First-principles data

Formula	Symmetry	Method	Result
V10MnCuSi4	I-42m	r²SCAN	D_calc 6.138 g cm⁻³; average nearest-neighbor distance 2.363 Å; unit-cell edge length a 6.555 Å; length of lattice vector c 9.322 Å; mean Mn–neighbor distance (14 nearest neighbors) 2.681 Å; mean Cu–neighbor distance (14 nearest neighbors) 2.726 Å
IrZrSb	#111	r²SCAN	D_calc 10.35 g cm⁻³; average nearest-neighbor distance 2.747 Å; unit-cell edge length a 6.448 Å; length of lattice vector c 6.255 Å; mean Zr–neighbor distance (4 nearest neighbors) 2.754 Å
CuMn2V6Ti6	#69	r²SCAN	D_calc 6.030 g cm⁻³; average nearest-neighbor distance 2.532 Å; unit-cell edge length a 4.309 Å; unit cell dimension b 12.87 Å; length of lattice vector c 15.22 Å; mean Mn–neighbor distance (8 nearest neighbors) 2.590 Å
Yb4H4Br3Cl	#107	HSE06	D_calc 6.409 g cm⁻³; average nearest-neighbor distance 2.545 Å; unit-cell edge length a 5.399 Å; length of lattice vector c 17.27 Å; mean Cl–neighbor distance (13 nearest neighbors) 3.325 Å; mean Br–neighbor distance (13 nearest neighbors) 3.435 Å
ordered Mo1.5W0.5Sb3	#8	r²SCAN	D_calc 9.382 g cm⁻³; average nearest-neighbor distance 2.720 Å; unit-cell edge length a 14.59 Å; unit cell dimension b 3.413 Å; length of lattice vector c 10.49 Å; conventional unit-cell parameter β 125.4 °
RuCoV2	#123	r²SCAN	D_calc 8.514 g cm⁻³; average nearest-neighbor distance 2.551 Å; mean Ru–neighbor distance (8 nearest neighbors) 2.551 Å; mean Co–neighbor distance (8 nearest neighbors) 2.551 Å
Th4N2Bi2SO	#21	r²SCAN	D_calc 10.05 g cm⁻³; average nearest-neighbor distance 2.628 Å; unit-cell edge length a 5.952 Å; unit cell dimension b 13.26 Å; length of lattice vector c 5.953 Å; mean O–neighbor distance (4 nearest neighbors) 2.341 Å
ordered NpAs0.5P0.5	#123	PBEsol	D_calc 12.43 g cm⁻³; average nearest-neighbor distance 2.930 Å; mean As–neighbor distance (8 nearest neighbors) 2.930 Å; mean P–neighbor distance (8 nearest neighbors) 2.930 Å